First-principles data

## a-In-Ga-Zn-O (In:Ga:Zn = 2:1:2) containing an H_i defect, 3-site average, 2 In around the site
HSE06 results
remark: a learned potential made the glass; not checked against measurements; in r2SCAN it would probably ionise first at some sites
smallest activation energy for an elementary H jump between metal cations, charge state -1: 0.85 eV

## H interstitial in an amorphous In-Sn mixed oxide (In:Sn = 1:1 by moles of metal), avg. over sites
HSE06 (relaxed in HSE06) results
remark: a learned potential made the glass; not checked against measurements
Ea,min (single proton hop to another O, q = +1): 0.81 eV

## an O vacancy holding one H in amorphous In-Al oxide (In:Al = 2:1), mean over sites
DD-PBE0 results
remark: a learned potential made the glass; not checked against measurements
min. single-hop energy barrier for hydroxyl formation from H bound to metal, charge state +1: 1.15 eV

## an O vacancy in amorphous In-Ga-Zn oxide (In:Ga:Zn = 4:2:3), mean over 4 sites with 2 In + 1 Ga + 1 Zn around the O site
HSE06 results
remark: a learned potential made the glass; not checked against measurements
lowest single-step vacancy migration energy, charge state +2: 0.47 eV

## an interstitial N2 molecule in amorphous In-Ga-Zn oxide (In:Ga:Zn = 2:3:1), mean over sites beside voids
DD-PBE0 results
remark: a learned potential made the glass; not checked against measurements; a lower hop is often missed; one hop doesn't show how mobile it is
lowest barrier for an elementary N2 migration step at charge 0: 2.12 eV

## interstitial O in amorphous In-Ga oxide (In:Ga = 1:5), mean over sites
HSE06 results
remark: a learned potential made the glass; not checked against measurements; it may sooner change its charge at most sites; a lower hop is often missed
lowest single-hop barrier (charge 0, the O-O bond passes to another pair of O): 1.43 eV

## oxygen vacancy (V_O) in amorphous indium magnesium oxide with In:Mg = 5:1, mean of 3 O sites, each with 2 In + 2 Mg nearest neighbours
HSE06 results
remark: a learned potential made the glass; not checked against measurements
lowest single-step vacancy migration energy, charge state +2: 0.69 eV

## oxygen vacancy (V_O) in amorphous indium silicon oxide with In:Si = 5:1, avg. over sites
HISS results
remark: a learned potential made the glass; not checked against measurements
lowest single-step vacancy migration energy, charge state +2: 0.77 eV

## a-In-Ga-Zn-O (In:Ga:Zn = 2:1:1) containing an O_i defect, avg. over sites
HSE06 results
remark: a learned potential made the glass; not checked against measurements; it may sooner change its charge at most sites; a lower hop is often missed
lowest single-hop barrier (charge -2, the spare oxide ion moves on): 0.92 eV
lowest single-hop barrier (charge 0, the O-O bond passes to another pair of O): 1.41 eV

## F occupying the oxygen site in amorphous 3:1:1 In-Ga-Zn oxide, mean over 3 sites with 2 In + 1 Zn around the defect's anion
HSE06 results
remark: a learned potential made the glass; not checked against measurements; a lower hop is often missed; one hop doesn't show how mobile it is
minimum F jump barrier, charge state +1: 1.32 eV

## H interstitial in an amorphous In-Y mixed oxide (In:Y = 5:1 by moles of metal), avg. over sites
DD-PBE0 results
remark: a learned potential made the glass; not checked against measurements; only 4 of 12 sites gave a value; a larger cell would probably lower r2SCAN's barrier at some sites
min. single-hop energy barrier for hydroxyl formation from H bound to metal, charge state -1: 1.06 eV

## H interstitial in amorphous SnO2, mean over 14 sites with 2 Sn around the hydroxyl's O
HSE06 results
remark: a learned potential made the glass; not checked against measurements
Ea,min (single proton hop to another O, q = +1): 0.59 eV